Calculated properties

Q: What does r²SCAN+U give for Ba2CaCr2F14 (P2/c)?
A: The minimum chromium–fluorine bond distance d_min is 1.73 Å, the minimum calcium–fluorine bond distance d_min is 2.13 Å and the minimum barium–fluorine bond distance d_min is 2.38 Å.

Task: estimate the r²SCAN+U result for MgFeTi(PO4)3 (R3c).
Answer: spacing between the uppermost valence band and the next one of like spin 0.01 eV

Q: What does DFT (r2SCAN) give for Ti2IrAu2 (Cmmm)?
A: The Ti spin moment magnitude (with SOC) is 0.49 μB.

Q: What does DFT (r2SCAN) give for Ba3GeO5 (P-43m)?
A: The Ba 5p PDOS per atom integrated over occupied states is 5.9, the band center ε_5p − E_VBM of occupied Ba states is -11.51 eV, the Ge 4s PDOS per atom integrated over occupied states is 0.5, the band center ε_4s − E_VBM of occupied Ge states is -6.94 eV, the Ge 4p PDOS per atom integrated over occupied states is 1.0 and the band center ε_4p − E_VBM of occupied Ge states is -4.23 eV.

Task: estimate the DFT (r2SCAN) result for Sc6Ga2Al (Immm).
Answer: unscreened plasma energy of the conduction electrons 1.22 eV, lowest principal unscreened plasma frequency 1.02 eV, lowest plasmon energy ħω_pl 13.79 eV, quasi-static Q_LSPR (−ε1/ε2) at 633 nm 0.23, solar absorptance of an opaque sample 43 % and visible light transmittance of a 10 nm film 30 %

Q: What does r²SCAN+rVV10 give for PaHSI (R3m)?
A: The calculated band gap including spin-orbit coupling is 0.00 eV.

Q: What does DFT (r2SCAN) give for Rb2Rh3S4 (Fmmm)?
A: The shear modulus G is 14.6 GPa, the Young's modulus is 37.3 GPa, the ν is 0.28, the D_calc is 4.66 g/cm^3, the B is 22.9 GPa and the universal elastic anisotropy index is 2.8.

Q: What does DFT (r2SCAN) give for ZrTi2V (P4/mmm)?
A: The reflectance at a wavelength of 450 nm is 50 %, the reflectance at a wavelength of 550 nm is 50 %, the reflectance at a wavelength of 633 nm is 51 % and the reflectance at a wavelength of 650 nm is 51 %.